Computed values

compound  symmetry  theory  calculated lowest direct band-gap energy E_dir [eV]
SiGe2N4  P21/m  HSE06@PBE  4.488